Simulation summary

* hexagonal tungsten molybdenum sulfide WMo3S8 [P-6m2]: SevenNet-0+D3(BJ) (machine-learned potential) bulk modulus 74 GPa